We ran r²SCAN+rVV10 on a methanol molecule adsorbed on the clean (110) surface of GaAs (molecular adsorption, coverage 0.74 nm⁻²) and found that its shortest bond from adsorbate O to surface Ga is 2.09 Å, its largest change in C-O bond length on adsorption is 0.022 Å, its largest change in O-H bond length on adsorption is 0.020 Å and its largest change in C-H bond length on adsorption is -0.007 Å.
When the decomposition of surface-bound CH2N to surface-bound CH2 and nitrogen adatom on Mo(321) is calculated with harmonic transition-state theory on RPBE//rev-vdW-DF2, the log10 of the forward rate constant in s⁻¹ (200 °C) is 6.7, the log10 of the forward rate constant in s⁻¹ (300 °C) is 7.9, the log10 of the forward rate constant in s⁻¹ (400 °C) is 8.7 and the log10 of the backward rate constant in s⁻¹ (300 °C, per site at unit coverages) is 3.3.
When the 24 In atoms in InGaZnO4 (amorphous) (defect-free quenched configuration #3) is calculated with r²SCAN (remark: not checked against measurements; a learned potential made the glass), the standard deviation over atoms of the initial-state In 1s shift is 0.21 eV, the lowest initial-state In 1s binding-energy shift (relative to their mean) is -0.50 eV and the highest initial-state In 1s binding-energy shift (relative to their mean) is 0.42 eV.
When Ge–O hydrolysis (cluster: Ge(OH)3-OGeH3, model for: GeO2, reagent and solvent: water) (3 additional explicit water molecules, pure water, associative mechanism) is calculated with ωB97M-V/SMD//B3LYP-D4 (remark: this method missed its lab check; in ωB97M-V/SMD it lies below a neighboring minimum, so is no barrier from that side), the Gibbs energy of the first transition state relative to the separated reactants (Ge-O forms, 25 °C) is 32.8 kJ/mol, the Gibbs energy of the second transition state relative to the separated reactants (2 H transfers, 25 °C) is 65.3 kJ/mol and the Gibbs energy of the third transition state relative to the separated reactants (H transfer, 25 °C) is 60.0 kJ/mol.